Simulation summary

crystal  symmetry  case  method  workfunction [eV]
GeNdSi(001) surface  Imma  Ge-terminated, with Nd beneath  r²SCAN  4.5
Heusler Fe₂SiV(111) surface  -  Fe-terminated, with Si beneath  r²SCAN  3.4
BCePt₂(101̄0) surface  P6₂22  terminated by half a layer of Pt, with Pt beneath  r²SCAN  3.9
Ta4Fe4Si7  I4/mmm  (110) surface, ending in Si (out of 3 Si) over 4 Fe  r²SCAN  4.7
MnTa2Se4  C2/m  (001) surface, ending in Se over Ta  r²SCAN  5.8
AuTh(110) surface  Cmcm  Au-terminated, with Th beneath  r²SCAN  3.6
černýite (copper cadmium tin sulfide)  -  (102) surface plane, terminated by 2 S, with Cu₂CdSn beneath  r²SCAN  5.4
MgNdPt(0001) surface  P6̄2m  Nd₃Pt-terminated, with Mg₃Pt₂ beneath  r²SCAN  3.0
LaRh2SnGe  P4/nmm  (001) surface, ending in La over Ge  r²SCAN  2.1
InOY₃(110) surface  Pm3̄m  terminated by half a layer of Y, with YInO beneath  r²SCAN  3.1
C₂OZr₃(001) surface  C2/m  terminated by 3 Zr, with 3 C beneath  r²SCAN  4.5
inverse perovskite Ba₃OPb(111) surface  -  terminated by half a layer of O, with Ba₃Pb beneath  r²SCAN+rVV10  2.6
CaIn₄Ir(100) surface  Pmma  terminated by half a layer of In, with In and CaIrIn beneath  r²SCAN  4.1
Ag₅Eu(101̄1) surface  P6/mmm  Ag-terminated, with Ag and Ag beneath  r²SCAN  4.0
ScRu6P4  P-6m2  (0001) surface, ending in ScRu3P over Ru3P3  r²SCAN  4.3
B₄Ir₅Sr₂(001) surface  Fmmm  Sr-terminated, with 2 B beneath  r²SCAN  1.4
Ge₄Ni₄Sc₃(121) surface  Immm  Ni-terminated, with Ge beneath  r²SCAN  4.2
Al₃CoMn₂(001) surface  P4/mmm  Mn-terminated, with Al and Mn beneath  r²SCAN  3.7
PSc₃(100) surface  Pnma  Sc-terminated, with P beneath  r²SCAN  3.4
N₂WZn(0001) surface  P6₃mc  N-terminated, with W beneath  r²SCAN  6.8
Fe₂Hf₃Zr₂(100) surface  C2/m  terminated by half a layer of Hf, with Hf and Zr beneath  r²SCAN  3.6
Mn2CoAl2B2  Cmmm  (001) surface, ending in half a plane of Mn2Co over Al2B2  r²SCAN  4.1
B₂CoFeY(101) surface  I4̄m2  B-terminated, with Co beneath  r²SCAN  4.8
HfV₂(001) surface  I4₁22  Hf-terminated, with 2 V beneath  r²SCAN  3.6
AgGeS₂Se(001) surface  C2/m  S-terminated, with Ge beneath  r²SCAN+rVV10  5.7
Al₅MgRh₆(011) surface  Immm  Rh-terminated, with Al, Rh, Al and Rh beneath  r²SCAN  4.2
Ag₃Ba₄Ga(001) surface  Pmm2  Ba-terminated, with Ag beneath  r²SCAN  2.2
Ta2AuAl  I4/mmm  (001) surface, ending in 2 Ta over AuAl  r²SCAN  5.2
half-Heusler YPdSb  F-43m  (111) surface, ending in Sb over Pd  r²SCAN  5.2
CsCl-type RuTi(100) surface  -  Ti-terminated, with Ru beneath  r²SCAN  4.0
CuMn₂O₄ (copper manganite)  I4₁/amd  (110) surface plane, terminated by 2 O, with 2 Mn beneath  r²SCAN  4.9
Rh3ZnIn3  R-3m  (01-12) surface, ending in Rh2In2 over RhZnIn  r²SCAN  4.4